Computed values

According to r²SCAN+D3(BJ), C10H6N4O4 (Fmmm) has a formation enthalpy of -0.35 eV per atom.

According to BEEF-vdW, trigonal Mg<sub>2</sub>In<sub>2</sub>O<sub>3</sub>Te<sub>2</sub> (P-3m1) has a formation enthalpy of -1.30 eV per atom.

According to LDA, triclinic Ga<sub>2</sub>Sn<sub>4</sub>BiAs (P1) (remark: doubtful: it includes the strain energy of another functional's geometry) has a formation enthalpy of 0.04 eV per atom.

At the vdW-DF-cx level, rhombohedral Ir<sub>3</sub>PtAl<sub>4</sub> (R-3m) (remark: doubtful: it includes the strain energy of another functional's geometry) shows a formation enthalpy of -0.87 eV per atom.

At the r²SCAN level, tetragonal Ta<sub>3</sub>MoC<sub>4</sub> (I4/mmm) shows a formation enthalpy of -0.53 eV per atom.

At the r²SCAN level, cubic IrAu<sub>7</sub> (Fm-3m) shows a formation enthalpy of 0.17 eV per atom.

According to RPA@PBEsol, cubic Fe<sub>2</sub>CoSn (F-43m) (remark: doubtful: it includes the strain energy of another functional's geometry) has a formation enthalpy of -0.02 eV per atom.

According to LAK, cubic AuSnBi (P-43m) has a formation enthalpy of 0.12 eV per atom.

At the SOGGA level, cubic Hf<sub>3</sub>Ir (Pm-3n) shows a formation enthalpy of -0.44 eV per atom.

At the PET-OMAD-S (machine-learned potential) level, rhombohedral AlGa<sub>3</sub>P<sub>2</sub>As<sub>2</sub> (R3m) shows a formation enthalpy of -0.38 eV per atom.

At the HSE level, orthorhombic CoMoIrRh (Pmmm) shows a formation enthalpy of 0.05 eV per atom.

At the r²SCAN level, monoclinic Rb<sub>2</sub>SnSeTe (P2<sub>1</sub>/m) shows a formation enthalpy of -0.98 eV per atom.

According to SCAN+rVV10, trigonal Hf<sub>4</sub>ZrS<sub>9</sub>Te (P3m1) (remark: doubtful: it includes the strain energy of another functional's geometry) has a formation enthalpy of -1.73 eV per atom.

According to optB86b-vdW, orthorhombic Ce<sub>2</sub>GaAl<sub>4</sub>Si (Amm2) has a formation enthalpy of -0.46 eV per atom.

According to r²SCAN+D3(BJ), In4Sb2Se9 (Cm) has a formation enthalpy of -0.55 eV per atom.

According to r²SCAN, rhombohedral CrZnO<sub>2</sub> (R-3m) has a formation enthalpy of -1.71 eV per atom.